Compound; Space group; System; Method; Remark; Result
Sr2InOsO6; P21/c; -; r2SCAN, quasi-harmonic to first order; -; "direction-averaged linear expansion coefficient αL(300 K) computed with the r2SCAN functional 7.7 ×10⁻⁶ K⁻¹; average linear thermal expansion coefficient from 300 to 1000 K calculated with r2SCAN 9.0 ×10⁻⁶ K⁻¹; Grüneisen γ (300 K, r²SCAN) 1.45; r2SCAN thermal pressure coefficient at 300 K 3.71 MPa/K"
Ti2Nb5Mo4; I4/mmm; -; r²SCAN; -; "ωp,mid/ωp,max (principal values) 1; integrated solar absorptance A_sol of an optically flat surface 33 %; daylight transmittance at a film thickness of 200 nm 0.00 %; Q_LSP (−ε′/ε″) at 555 nm 0.10; reflectance at 555 nm 58 %; reflectance difference between polarizations at 555 nm 1 points"
MoSeTe; P-3m1; -; r2SCAN+rVV10; -; heat of formation -0.5 eV per atom
Sc2InO; Cmcm; -; r²SCAN; -; "G 46 GPa; modulus of elasticity in tension 120 GPa"
Al8Ca3Mg; R3m; -; r²SCAN; -; heat of formation -0.3 eV per atom
GaSn2Bi; Fm-3m; -; Meep, on r2SCAN+rVV10; -; "WGP extinction ratio at 193 nm 3.4 dB; WGP transmission T (λ = 193 nm) 28 %"
Sc2Co3Al; R-3m; -; r²SCAN; the magnetic order is undecided; "largest atomic magnetic moment 1.58 Bohr magnetons; saturation magnetic polarisation Js 0.00 T; magnitude of the spin polarisation of the Fermi-level density of states 0.00 %; energy by which FM order is favored over the best competing order -2 meV per magnetic atom"
Co4CuTi3; R-3m; (10-11) face; r²SCAN; -; E_vac − EF 4.1 eV
Ir2Y2Zn; Immm; -; r²SCAN; -; "mass per unit volume 10.46 g cm⁻³; formation energy ΔEcp relative to the most competing phases -33 meV atom⁻¹; cohesive energy (E_coh) 5.63 eV per atom; DOS at EF 0.47 per eV per atom"
H5MnRb3; I4/mcm; -; r²SCAN; -; "mass per unit volume 2.79 g cm⁻³; formation energy ΔEcp relative to the most competing phases -16 meV atom⁻¹; cohesive energy (E_coh) 2.14 eV per atom"
Sc5Se4S; R-3m; -; r²SCAN; -; "photon-energy span of the hyperbolic band 0.00 eV; CIE 1976 a,b chroma 40; L* colour parameter 72.6; CIELAB red–green component 3; colour coordinate b* 40; smallest eigenvalue of the plasma frequency tensor 2.45 eV"
spinel O4Rh2Zn; -; -; HSE; -; net spin moment 0.0 Bohr magnetons per atom
FeMoTa6; I4/mmm; -; Meep, on r2SCAN; -; "WGP extinction ratio at 193 nm 21.1 dB; WGP transmission T (λ = 193 nm) 39 %"
O6SnTi2; P-31m; -; r2SCAN+rVV10; -; "dimensionless Fröhlich parameter α (electrons) 1.86; Fröhlich polaron binding energy for electrons 158.5 meV; electron large-polaron effective mass 1.261 m₀; hole Fröhlich coupling constant α 3.13; hole Fröhlich polaron binding energy E_pol 279.9 meV; zero-frequency permittivity ε(0) used in polaron modelling 41.4"
wurtzite-stannite Cu2HgS4Si; -; -; Boltzmann equation in r2SCAN; -; "coherence fraction κC/(κP + κC) at 300 K from r2SCAN BTE calculations 10.00 %; mean ratio of phonon line width to phonon frequency at 300 K (DFT-BTE, r2SCAN) 4.10 %; directionally averaged lattice thermal conductivity κL at 300 K from the r2SCAN phonon BTE 1.45 W/m-K"
Al2B2Fe3; Cmmm; -; r²SCAN; -; "ωp,mid/ωp,max (principal values) 0.66; integrated solar absorptance A_sol of an optically flat surface 49 %; daylight transmittance at a film thickness of 10 nm 31 %; Q_LSP (−ε′/ε″) at 532 nm 0.00; reflectance at 532 nm 43 %; reflectance difference between polarizations at 532 nm 12 points"
P2Se5; P2_1/c; -; HSE06 with spin-orbit coupling where it matters; -; me* 1.77 m₀
AlKTe2; I4/mcm; -; Boltzmann equation in r2SCAN+rVV10; -; "coherence fraction κC/(κP + κC) at 300 K from r2SCAN BTE calculations 2.69 %; lattice thermal conductivity anisotropy ratio κ_max/κ_min at 300 K (BTE, r2SCAN) 3.93; r2SCAN BTE phonon thermal conductivity κph in the direction of poorest heat conduction at 300 K 1.21 W/m-K; mean ratio of phonon line width to phonon frequency at 300 K (DFT-BTE, r2SCAN) 1.55 %; direction-averaged lattice thermal conductivity κL at 300 K from dispersion-corrected r2SCAN 2.4 W/m-K"
NiRuZr2; Fm-3m; -; r²SCAN; -; "mass per unit volume 8.38 g cm⁻³; formation energy ΔEcp relative to the most competing phases 107 meV atom⁻¹; cohesive energy (E_coh) 6.06 eV per atom; DOS at EF 0.72 per eV per atom"
F6LiRb2Sc; Fm-3m; -; HSE06 with independent particles, at long wavelengths; -; "static-limit birefringence Δn(0) at the HSE06 independent-particle level 0.000; static refractive index (HSE06, independent-particle approximation) 1.47"
Ag2Cs2Pd; R-3m; -; r²SCAN; the magnetic order is undecided; net spin moment 0.1 Bohr magnetons per atom
AgInTe4Zn2; I-4; -; r2SCAN with independent particles and HSE06's gap; -; "polarization-dependent absorption edge shift 0.02 eV; electronic contribution to the relative permittivity at the independent-particle level 8.07; photovoltaic efficiency limit for an absorber thickness of 500 nm 30.1 %; linear absorption coefficient at a wavelength of 589 nm 4.87 per μm"
AgScSe2; P3m1; -; TASK; -; calculated direct–fundamental bandgap difference (TASK) 0.44 eV
CaPb3Te4; Cmmm; -; r2SCAN's bands fitted to HSE06's (with spin-orbit coupling); -; energy gap Eg of the band structure used, at the HSE06+SOC level 0.32 eV